Computed values

Sn₂Rh₂Ce (P4/nmm) / PET-OMat-S (machine-learned potential) / average volume per atom 21.7 Å^3/atom
ordered AlP₀.₁₂₅As₀.₈₇₅ (R3), neutral arsenic antisite on the aluminum site (site 4 of 4), 64-atom cell, chemical potentials of the pure elements / r²SCAN+D3(BJ) (remark: doubtful: it includes the strain energy of another functional's geometry) / defect formation enthalpy ΔHf 1.77 eV
ZrSHCl (R3m) / PBEsol / conduction-band effective mass 0.95 m_0
Pb₅S₂I₆ (C2/m), isolated sheet, thickness 1 layer / HSE12s / calculated band gap Eg 2.96 eV [experiment: bulk Pb5S2I6 (C2/m): optical gap = 2.0 eV (approximate value, reflection spectra)]
MgSc2In (Pmmm), (110) surface, 10.3 Å film / vdW-DF-cx / workfunction 3.38 eV
Mo₃N₂ (R3̄c) / PET-OMAD-S (machine-learned potential) / G_Hill 127.7 GPa / Young's modulus E in the Hill approximation 335.9 GPa / elastic stiffness c11 476.0 GPa / elastic stiffness c12 216.6 GPa / elastic stiffness c13 223.7 GPa / elastic stiffness c33 457.1 GPa
zinc-blende ZnS, manganese-for-zinc substitution, 1 out of 16 / r2SCAN / total spin moment ms of the cell 5 Bohr magnetons / maximum atom-resolved spin moment 4.324 Bohr magnetons
Ti3MnPd4 (P4/mmm), (110) surface, 4.4 Å film / PBEsol (remark: doubtful) / surface formation energy 1.91 J m-2